First-principles data

formula  symmetry  case  method  result
WVGdO6  P312  element: Li  r2SCAN  largest strain on filling it with Li 9.9 %; mean voltage of filling it with Li 1.25 V; capacity on filling it with Li 54 mAh/g
Li2NiMn2TiO8  C2/m  -  r2SCAN+U  largest strain on filling it with Li 4.2 %
VTiLiO4  P4122  element: Li  r2SCAN  largest strain on filling it with Li 0.6 %; mean voltage of filling it with Li 1.69 V; capacity on filling it with Li 152 mAh/g